Calculated properties

eulytite-type bismuth germanate (100)/silica (001) (I-42d) stack by r²SCAN+rVV10 with HSE06 band edges (remark: this method missed its lab check) → conduction band offset E_c(Bi4Ge3O12) − E_c(SiO2) -2.10 eV
anatase TiO2 in I4_1/amd, interstitial silicon, under the most favorable growth conditions for the defect by r²SCAN with HSE06 band edges (remark: further charges may be stable) → defect formation energy with E_F halfway between the VBM and CBM -6.21 eV
Fe5Ni4 in I4/mmm by r²SCAN with spin–orbit coupling → magnetocrystalline anisotropy constant -0.45 MJ/m³, magnetic anisotropy ΔE -0.032 meV per magnetic atom
KTlHgCl4 in P21/m by r²SCAN+rVV10 → main component V_zz of the EFG tensor at Hg 11.8 ×10²¹ V/m², quadrupole asymmetry parameter for mercury 0.55, modulus of the mercury nuclear quadrupole coupling e²Qq/h 110 MHz, highest Hg NQR frequency 57.7 MHz
FeNi2AuN in P4/mmm, Au-197 Mossbauer data by r²SCAN → gold quadrupole splitting Δ -0.18 mm/s, main component V_zz of the EFG tensor at Au -1.73 ×10²¹ V/m², quadrupole asymmetry parameter for gold 0.00
Sr4ZnN in C2/m by r²SCAN+rVV10 → electronic density of states at the Fermi level N(E_F) 0.45 per eV per atom, bare electronic specific heat coefficient γ 6.42 mJ/(mol K²)
Mg8RuPt2 in Immm by r²SCAN → quadrupole asymmetry parameter for ruthenium 0.27, main component V_zz of the EFG tensor at Pt 9.76 ×10²¹ V/m², quadrupole asymmetry parameter for platinum 0.91
PtS2O6F2 in P-3 by r²SCAN+rVV10 → √⟨u_c²⟩ of F at 298 K 0.125 angstrom, F RMS displacement ⊥ c at 298 K 0.188 angstrom
Fr2CoCl6 in Fm-3m by r²SCAN+U+rVV10 → magnetic moment per atom 0.00 μ_B/atom
PdAuZn6 in C2/m, Au-197 Mossbauer data by r²SCAN → gold quadrupole splitting Δ -1.01 mm/s, main component V_zz of the EFG tensor at Au -8.38 ×10²¹ V/m², quadrupole asymmetry parameter for gold 0.93
Ta2Co2Zn in P4/mbm by r²SCAN (remark: The state that began with all its spins parallel has moments of quite other sizes, and lies 27 meV per spin above this order in r2SCAN, which is far less than in the model. So its spins don't follow the model, and none of these values can be relied on) → mean local plus induced spin moment per Co atom 0.42 μ_B
MoAl5 in P6_322, free holes by HSE06 with spin–orbit coupling → S (900 K, doping 1e+21 cm⁻³) 3 μV K⁻¹